| Compound | Symmetry | Theory | Total magnetic moment per atom [μB per atom] |
|---|---|---|---|
| Co4WAl | F-43m | WC | 0.00 |